| formula | space group | case | theory | remark | result |
|---|---|---|---|---|---|
| Na2YSe2F | Cmmm | - | SevenNet-0 (machine-learned potential) | without LO-TO splitting | highest Γ-point phonon frequency 290 cm^-1 |
| Mn3FeSi4 | R3 | +2% uniaxial strain along [0001], other dimensions held | DFT-PBE | doubtful | E_strained − E_unstrained 5.279 meV per atom |
| monoclinic ZrO2 | P21/c | +1.6% biaxial strain in the (100) plane, other dimensions held | DFT-PBE | - | CBM effective mass 1.60 m0 |
| LiCSe2 | P21/c | - | SevenNet-0 (machine-learned potential) | doubtful: it relaxed to a cell whose proportions differ from the given one's by over 8%; without LO-TO splitting | highest Γ-point phonon frequency 1378 cm^-1 |